We ran vdW-DF-cx on HfVO4 in P21 and found that its largest spin moment on one atom is 0.989 μB.